Relaxed structures from a DFT study of Tl on Si's site at the perfect 60° dislocation in Si (Fd-3m)

They can include metastable forms and reference structures, such as a clean host or a free molecule. Learned potentials proposed many of the starting structures, and made any amorphous part.

The defect in the dipole's cell (Si575Tl, charge -1), relaxed in r2SCAN:
576
Lattice="18.2425 -18.9558 -1.0481 21.6862 18.9558 0.6063 0 0 15.3992" pbc="T T T"
Si 23.816 -0.399 -0.18
Si 25.939 0.486 -0.178
Si 17.624 -2.763 -0.062
Si 19.825 -16.2 0.01
Si 22.11 -15.402 0.022
Si 22.258 -5.924 0.047
Si 15.475 -3.598 0.006
Si 22.08 -3.558 -0.022
Si 24.278 -2.743 -0.006
Si 15.481 -15.433 0.065
Si 15.635 -13.082 0.134
Si 22.274 -13.034 0.071
Si 17.841 -12.251 0.088
Si 24.548 -12.271 0.111
Si 17.889 -9.892 0.106
Si 24.595 -9.875 0.107
Si 20.099 -9.087 0.081
Si 13.499 -6.834 0.144
Si 20.048 -6.724 0.05
Si 26.842 -6.648 0.118
Si 15.64 -5.951 0.086
Si 11.298 -3.181 0.14
Si 13.539 -9.152 0.174
Si 26.851 -9.075 0.165
Si 29.095 -5.755 0.174
Si 29.068 -3.292 0.156
Si 11.339 -9.882 0.341
Si 31.539 -2.632 0.34
Si 10.893 -0.933 0.329
Si 32.232 -0.324 0.443
Si 9.128 -6.143 0.48
Si 38.805 -0.423 0.515
Si 34.507 0.399 0.515
Si 6.913 -6.784 0.602
Si 9.144 -3.858 0.585
Si 34.948 2.734 0.727
Si 4.993 -2.747 0.755
Si 30.792 3.842 0.892
Si 33.023 6.769 0.879
Si 5.437 -0.412 0.968
Si 7.711 0.308 1.038
Si 1.152 0.413 0.975
Si 30.808 6.127 1
Si 29.047 0.911 1.142
Si 8.401 2.617 1.133
Si 28.596 9.867 1.14
Si 28.637 3.159 1.335
Si 10.842 3.286 1.342
Si 10.842 5.738 1.297
Si 26.436 6.818 1.336
Si 13.093 9.038 1.324
Si 26.397 9.136 1.307
Si 24.303 13.068 1.349
Si 17.675 5.912 1.433
Si 24.288 5.951 1.401
Si 13.099 6.619 1.367
Si 19.886 6.71 1.431
Si 19.835 9.074 1.401
Si 15.344 9.859 1.376
Si 22.045 9.882 1.375
Si 22.096 12.24 1.395
Si 15.39 12.257 1.369
Si 17.668 13.02 1.415
Si 24.461 15.419 1.418
Si 15.621 2.722 1.494
Si 22.303 2.75 1.543
Si 17.827 3.547 1.514
Si 24.446 3.603 1.484
Si 17.864 15.388 1.476
Si 20.139 16.188 1.484
Si 13.973 -0.459 1.673
Si 20.532 -0.411 1.728
Si 27.18 -0.291 1.75
Si 16.111 0.386 1.661
Si 22.709 0.407 1.733
Si 18.757 -15.399 1.945
Si 18.743 -3.57 1.884
Si 25.539 -3.495 1.939
Si 14.372 -2.809 1.925
Si 20.921 -2.761 1.876
Si 16.52 -16.237 1.969
Si 18.929 -13.039 2.002
Si 21.167 -12.238 1.996
Si 21.22 -9.87 2.006
Si 16.793 -9.1 2.036
Si 23.458 -9.079 2.022
Si 16.736 -6.746 2.012
Si 23.42 -6.698 1.984
Si 18.92 -5.93 1.967
Si 25.655 -5.881 2.02
Si 12.362 -3.909 2.045
Si 27.787 -2.609 2.015
Si 14.573 -12.264 2.067
Si 14.61 -9.927 2.095
Si 27.975 -9.921 2.11
Si 30.225 -6.616 2.129
Si 12.435 -6.191 2.122
Si 32.517 -5.878 2.242
Si 10.235 -9.164 2.305
Si 32.636 -3.49 2.278
Si 34.991 -2.762 2.346
Si 31.169 0.71 2.264
Si 10.229 -6.864 2.366
Si 35.502 -0.43 2.437
Si 8.128 -2.952 2.545
Si 37.772 0.381 2.455
Si 5.866 -5.964 2.551
Si 5.943 -3.638 2.646
Si 33.953 3.613 2.67
Si 10.847 -0.9 2.774
Si 31.748 2.936 2.76
Si 34.053 5.943 2.774
Si 2.196 -0.397 2.9
Si 4.482 0.405 2.937
Si 8.57 -0.671 2.958
Si 4.955 2.743 2.994
Si 29.714 6.828 2.975
Si 29.696 9.13 3.036
Si 7.301 3.465 3.06
Si 7.421 5.856 3.093
Si 27.549 6.047 3.241
Si 9.71 6.599 3.197
Si 11.964 9.902 3.219
Si 25.309 9.936 3.226
Si 12.15 2.621 3.322
Si 14.289 5.867 3.31
Si 16.521 6.691 3.346
Si 23.183 6.741 3.32
Si 16.482 9.071 3.31
Si 23.133 9.091 3.295
Si 18.721 9.859 3.327
Si 18.774 12.227 3.337
Si 25.346 12.261 3.258
Si 21.015 13.029 3.332
Si 25.554 2.802 3.415
Si 14.398 3.487 3.387
Si 21.169 3.559 3.446
Si 27.645 3.721 3.368
Si 21.003 5.918 3.363
Si 21.204 15.389 3.396
Si 23.444 16.22 3.375
Si 12.689 0.303 3.502
Si 18.987 2.749 3.461
Si 17.216 -0.426 3.628
Si 19.377 0.402 3.621
Si 23.925 -0.389 3.679
Si 26.093 0.492 3.679
Si 22.103 -3.553 3.813
Si 17.621 -2.77 3.795
Si 24.32 -2.739 3.834
Si 19.822 -16.197 3.859
Si 15.464 -15.433 3.901
Si 22.105 -15.394 3.87
Si 22.272 -13.029 3.919
Si 17.839 -12.253 3.935
Si 20.1 -9.086 3.929
Si 20.049 -6.72 3.896
Si 15.638 -5.959 3.941
Si 22.262 -5.921 3.896
Si 15.478 -3.604 3.851
Si 11.222 -3 3.855
Si 15.628 -13.078 3.972
Si 24.546 -12.265 3.958
Si 17.888 -9.892 3.954
Si 24.594 -9.872 3.956
Si 26.85 -9.073 4.016
Si 13.511 -6.875 4.049
Si 26.839 -6.647 3.97
Si 29.091 -5.761 4.031
Si 29.074 -3.31 3.976
Si 13.541 -9.185 4.053
Si 11.336 -9.907 4.197
Si 31.505 -2.642 4.191
Si 32.056 -0.304 4.208
Si 9.137 -6.098 4.318
Si 34.402 0.407 4.326
Si 6.923 -6.757 4.444
Si 9.137 -3.799 4.41
Si 38.808 -0.43 4.366
Si 5.025 -2.748 4.62
Si 34.921 2.733 4.561
Si 33.012 6.741 4.736
Si 1.136 0.418 4.817
Si 30.799 3.783 4.769
Si 5.542 -0.423 4.858
Si 30.798 6.081 4.862
Si 7.884 0.289 4.975
Si 8.436 2.625 4.993
Si 28.599 9.891 4.984
Si 26.424 6.857 5.131
Si 26.394 9.168 5.127
Si 10.858 3.297 5.2
Si 10.848 5.747 5.15
Si 24.29 5.954 5.235
Si 13.099 6.635 5.211
Si 13.087 9.063 5.166
Si 15.344 9.862 5.226
Si 22.048 9.88 5.229
Si 22.1 12.239 5.248
Si 15.388 12.257 5.225
Si 24.311 13.063 5.21
Si 15.613 2.717 5.342
Si 28.714 2.982 5.324
Si 24.438 3.604 5.318
Si 17.673 5.907 5.285
Si 19.885 6.706 5.285
Si 19.837 9.071 5.253
Si 17.664 13.017 5.263
Si 17.835 15.384 5.313
Si 24.486 15.417 5.28
Si 20.121 16.185 5.323
Si 22.296 2.755 5.381
Si 17.825 3.54 5.366
Si 13.842 -0.505 5.497
Si 16.009 0.371 5.497
Si 22.706 0.41 5.544
Si 20.543 -0.413 5.552
Si 18.749 -3.574 5.728
Si 20.926 -2.762 5.71
Si 27.241 -0.317 5.674
Si 16.505 -16.233 5.811
Si 18.749 -15.403 5.793
Si 21.164 -12.241 5.847
Si 23.416 -6.703 5.836
Si 18.928 -5.932 5.818
Si 12.29 -3.741 5.81
Si 25.534 -3.504 5.793
Si 14.375 -2.813 5.765
Si 27.789 -2.642 5.839
Si 18.924 -13.042 5.851
Si 14.591 -12.277 5.922
Si 21.217 -9.873 5.856
Si 16.799 -9.097 5.887
Si 23.455 -9.084 5.873
Si 16.745 -6.743 5.862
Si 12.386 -6.065 5.938
Si 25.651 -5.888 5.876
Si 14.627 -9.952 5.955
Si 27.975 -9.916 5.962
Si 30.223 -6.608 5.993
Si 10.239 -9.146 6.145
Si 32.515 -5.867 6.094
Si 32.634 -3.474 6.133
Si 10.221 -6.844 6.205
Si 34.989 -2.756 6.192
Si 35.461 -0.418 6.249
Si 31.367 0.654 6.226
Si 37.75 0.385 6.285
Si 5.883 -5.959 6.407
Si 8.189 -2.952 6.42
Si 29.087 0.882 6.409
Si 5.987 -3.629 6.512
Si 33.996 3.621 6.534
Si 31.809 2.936 6.634
Si 34.07 5.948 6.63
Si 2.176 -0.393 6.725
Si 4.444 0.417 6.744
Si 4.955 2.748 6.834
Si 29.706 6.849 6.815
Si 8.772 -0.728 6.915
Si 7.301 3.48 6.899
Si 7.42 5.866 6.938
Si 29.7 9.149 6.876
Si 9.709 6.605 7.046
Si 27.571 3.892 7.134
Si 27.501 6.174 7.058
Si 23.141 9.085 7.146
Si 11.965 9.907 7.072
Si 25.326 9.91 7.086
Si 25.364 12.247 7.115
Si 12.152 2.59 7.18
Si 25.544 2.818 7.24
Si 14.395 3.476 7.234
Si 14.286 5.858 7.153
Si 21.014 5.915 7.214
Si 16.516 6.686 7.195
Si 23.197 6.733 7.171
Si 16.48 9.067 7.159
Si 18.718 9.856 7.174
Si 18.771 12.224 7.184
Si 21.011 13.027 7.179
Si 21.197 15.387 7.23
Si 23.43 16.224 7.208
Si 18.995 2.747 7.311
Si 21.179 3.555 7.299
Si 17.22 -0.422 7.444
Si 12.753 0.277 7.425
Si 23.811 -0.399 7.508
Si 19.395 0.399 7.452
Si 25.936 0.482 7.479
Si 17.625 -2.764 7.638
Si 19.825 -16.2 7.706
Si 22.11 -15.402 7.72
Si 20.048 -6.724 7.749
Si 22.258 -5.925 7.749
Si 15.476 -3.599 7.707
Si 22.081 -3.56 7.651
Si 24.279 -2.743 7.669
Si 15.479 -15.433 7.765
Si 15.634 -13.082 7.833
Si 22.274 -13.034 7.769
Si 17.84 -12.251 7.787
Si 24.548 -12.271 7.811
Si 17.888 -9.892 7.805
Si 24.594 -9.876 7.808
Si 20.099 -9.087 7.781
Si 13.5 -6.834 7.844
Si 26.841 -6.647 7.824
Si 15.641 -5.951 7.786
Si 29.062 -3.291 7.815
Si 11.299 -3.181 7.842
Si 13.539 -9.151 7.873
Si 26.85 -9.075 7.869
Si 29.091 -5.753 7.898
Si 11.34 -9.881 8.041
Si 10.894 -0.933 8.031
Si 31.532 -2.633 8.065
Si 32.225 -0.324 8.148
Si 9.128 -6.143 8.181
Si 38.805 -0.423 8.206
Si 34.502 0.398 8.218
Si 6.913 -6.784 8.303
Si 9.145 -3.858 8.287
Si 34.945 2.733 8.428
Si 4.994 -2.747 8.453
Si 30.793 3.845 8.594
Si 33.023 6.77 8.578
Si 5.438 -0.412 8.666
Si 7.712 0.308 8.736
Si 1.153 0.413 8.669
Si 30.808 6.129 8.7
Si 8.401 2.617 8.831
Si 28.596 9.866 8.84
Si 29.035 0.911 8.857
Si 28.64 3.161 9.037
Si 10.842 3.286 9.04
Si 10.842 5.738 8.994
Si 26.437 6.817 9.037
Si 13.094 9.035 9.003
Si 26.397 9.135 9.008
Si 24.303 13.068 9.047
Si 17.676 5.911 9.132
Si 24.293 5.938 9.096
Si 13.099 6.618 9.051
Si 19.887 6.709 9.13
Si 19.835 9.073 9.1
Si 15.343 9.861 9.072
Si 22.046 9.88 9.075
Si 22.096 12.239 9.093
Si 15.388 12.259 9.076
Si 17.667 13.02 9.109
Si 17.864 15.388 9.147
Si 24.462 15.419 9.115
Si 15.623 2.721 9.194
Si 22.307 2.749 9.241
Si 17.83 3.545 9.214
Si 24.456 3.587 9.176
Si 20.14 16.188 9.164
Si 13.976 -0.459 9.373
Si 20.536 -0.413 9.424
Si 27.131 -0.256 9.409
Si 16.114 0.385 9.361
Si 22.711 0.406 9.43
Si 18.76 -15.399 9.643
Si 18.754 -3.569 9.579
Si 25.506 -3.49 9.608
Si 14.375 -2.81 9.626
Si 20.936 -2.761 9.567
Si 27.681 -2.54 9.577
Si 16.525 -16.236 9.665
Si 18.929 -13.039 9.7
Si 21.167 -12.239 9.695
Si 21.22 -9.871 9.705
Si 16.795 -9.099 9.736
Si 23.456 -9.081 9.723
Si 16.738 -6.745 9.711
Si 23.425 -6.699 9.686
Si 18.922 -5.93 9.667
Si 25.659 -5.88 9.728
Si 12.364 -3.909 9.746
Si 14.574 -12.263 9.766
Si 14.611 -9.926 9.794
Si 27.976 -9.928 9.811
Si 30.234 -6.664 9.833
Si 12.435 -6.191 9.822
Si 32.517 -5.876 9.949
Si 10.235 -9.164 10.005
Si 32.698 -3.484 9.976
Si 35.028 -2.766 10.025
Si 31.168 0.702 9.977
Si 10.23 -6.864 10.066
Si 35.518 -0.429 10.132
Si 37.781 0.381 10.149
Si 8.126 -2.952 10.246
Si 5.865 -5.964 10.251
Si 5.94 -3.637 10.347
Si 33.953 3.613 10.372
Si 10.847 -0.9 10.476
Si 31.747 2.933 10.459
Si 34.054 5.943 10.474
Si 2.193 -0.398 10.596
Si 4.48 0.404 10.635
Si 8.569 -0.671 10.657
Si 4.953 2.74 10.693
Si 29.714 6.827 10.676
Si 29.696 9.13 10.736
Si 7.3 3.462 10.758
Si 7.419 5.852 10.792
Si 27.548 6.046 10.942
Si 9.708 6.595 10.895
Si 11.976 9.875 10.9
Si 25.308 9.936 10.926
Si 12.15 2.622 11.021
Si 14.287 5.871 11.004
Si 16.52 6.691 11.044
Si 23.187 6.732 11.018
Si 16.481 9.071 11.008
Si 23.134 9.086 10.994
Si 18.72 9.86 11.024
Si 18.774 12.229 11.034
Si 25.345 12.262 10.958
Si 21.015 13.03 11.029
Si 25.554 2.795 11.12
Si 14.397 3.49 11.083
Si 21.173 3.559 11.146
Si 27.643 3.72 11.07
Si 21.005 5.917 11.062
Si 21.197 15.39 11.086
Si 23.439 16.22 11.069
Si 12.69 0.303 11.201
Si 18.991 2.747 11.16
Si 17.221 -0.425 11.329
Si 19.384 0.4 11.321
Si 23.918 -0.389 11.379
Si 26.084 0.487 11.384
Si 22.11 -3.551 11.514
Si 17.632 -2.769 11.494
Si 24.324 -2.737 11.535
Si 19.821 -16.2 11.558
Si 15.481 -15.42 11.6
Si 22.101 -15.401 11.569
Si 22.266 -13.038 11.619
Si 17.845 -12.247 11.634
Si 20.103 -9.083 11.629
Si 20.053 -6.718 11.596
Si 15.64 -5.958 11.641
Si 22.266 -5.92 11.596
Si 15.487 -3.603 11.551
Si 11.221 -3.001 11.555
Si 15.636 -13.069 11.671
Si 24.537 -12.28 11.658
Si 17.892 -9.888 11.654
Si 24.583 -9.894 11.655
Si 26.831 -9.099 11.715
Si 13.513 -6.874 11.748
Si 26.842 -6.689 11.671
Si 29.099 -5.894 11.734
Tl 29.144 -3.237 11.65
Si 13.543 -9.184 11.753
Si 11.337 -9.906 11.896
Si 31.697 -2.583 11.907
Si 32.143 -0.268 11.911
Si 9.136 -6.098 12.018
Si 34.451 0.442 12.027
Si 6.923 -6.757 12.144
Si 9.136 -3.799 12.11
Si 38.81 -0.43 12.065
Si 5.018 -2.748 12.32
Si 34.946 2.755 12.261
Si 33.013 6.741 12.436
Si 1.136 0.416 12.516
Si 30.799 3.783 12.469
Si 5.538 -0.423 12.557
Si 30.799 6.081 12.562
Si 7.881 0.288 12.674
Si 8.434 2.624 12.692
Si 28.599 9.891 12.684
Si 10.848 5.746 12.849
Si 26.424 6.857 12.831
Si 26.393 9.168 12.827
Si 10.857 3.296 12.899
Si 24.292 5.949 12.938
Si 13.1 6.632 12.91
Si 13.089 9.054 12.865
Si 15.344 9.859 12.925
Si 22.047 9.88 12.927
Si 22.098 12.24 12.946
Si 15.394 12.253 12.924
Si 24.309 13.064 12.909
Si 15.612 2.722 13.042
Si 28.714 2.977 13.023
Si 24.442 3.597 13.027
Si 17.672 5.907 12.984
Si 19.885 6.707 12.984
Si 19.835 9.072 12.952
Si 17.668 13.017 12.962
Si 17.847 15.383 13.011
Si 24.477 15.418 12.98
Si 20.126 16.184 13.022
Si 22.298 2.755 13.084
Si 17.826 3.54 13.065
Si 13.843 -0.504 13.196
Si 16.01 0.374 13.197
Si 22.71 0.412 13.249
Si 20.548 -0.413 13.257
Si 18.758 -3.572 13.432
Si 20.938 -2.761 13.418
Si 27.207 -0.301 13.416
Si 16.51 -16.232 13.512
Si 18.752 -15.403 13.495
Si 21.164 -12.242 13.547
Si 23.421 -6.704 13.535
Si 18.93 -5.93 13.517
Si 12.292 -3.741 13.508
Si 25.508 -3.502 13.523
Si 14.377 -2.813 13.463
Si 18.925 -13.042 13.552
Si 14.593 -12.276 13.622
Si 21.216 -9.873 13.556
Si 16.8 -9.096 13.587
Si 23.454 -9.086 13.571
Si 16.747 -6.742 13.562
Si 12.387 -6.065 13.637
Si 25.656 -5.89 13.569
Si 14.629 -9.951 13.655
Si 27.976 -9.924 13.661
Si 30.233 -6.656 13.687
Si 27.69 -2.588 13.676
Si 10.239 -9.146 13.844
Si 32.518 -5.869 13.788
Si 32.706 -3.472 13.842
Si 10.221 -6.844 13.904
Si 35.029 -2.759 13.911
Si 31.378 0.653 13.918
Si 35.48 -0.416 13.952
Si 37.762 0.385 13.989
Si 5.882 -5.958 14.106
Si 8.187 -2.951 14.119
Si 29.091 0.871 14.094
Si 5.984 -3.629 14.211
Si 33.999 3.623 14.233
Si 31.811 2.934 14.333
Si 34.072 5.949 14.33
Si 2.173 -0.394 14.427
Si 4.441 0.416 14.446
Si 4.952 2.746 14.535
Si 29.706 6.848 14.514
Si 8.77 -0.728 14.615
Si 7.3 3.477 14.6
Si 7.418 5.862 14.638
Si 29.7 9.148 14.575
Si 9.708 6.601 14.747
Si 27.568 3.889 14.832
Si 27.501 6.172 14.758
Si 23.14 9.088 14.845
Si 11.975 9.881 14.789
Si 25.325 9.911 14.786
Si 25.362 12.248 14.814
Si 12.151 2.591 14.88
Si 14.393 3.48 14.936
Si 14.283 5.864 14.858
Si 21.012 5.916 14.913
Si 16.516 6.686 14.895
Si 23.195 6.736 14.869
Si 16.479 9.066 14.859
Si 18.717 9.858 14.876
Si 18.771 12.226 14.886
Si 21.01 13.028 14.88
Si 21.189 15.388 14.937
Si 23.424 16.224 14.913
Si 18.994 2.748 15.011
Si 25.539 2.822 14.966
Si 21.177 3.556 14.999
Si 17.219 -0.421 15.145
Si 12.752 0.277 15.124
Si 19.394 0.4 15.153
